Calculated properties

r2SCAN+rVV10 run on HgB₄As₄S(210) surface (space group I4̄, #82) finished: surface energy = 0.55 J/m2
DFT-r2SCAN run on OsBeSi (space group Fdd2), interstitial H finished: binding energy of one added H atom = -1.83 eV, volume that one added H atom takes up = 3.6 Å³, change of the cell's net moment with one H atom added = 0.00 μB
the study of a defect (r2SCAN, against HSE06's band edges) run on B₃As₂P (space group Cmc2₁, #36), point defect Hᵢ finished: defect's formation energy in mid-gap, under the growth that favours it = 2.86 eV
r2SCAN+rVV10 run on Pt₃Hg₂Bi₂ (space group R3̄m, #166) finished: density = 15.09 g/cm³, energy above competing phases = 72 meV/atom, cohesive energy = 3.69 eV/atom, states at Fermi level = 0.39 per eV per atom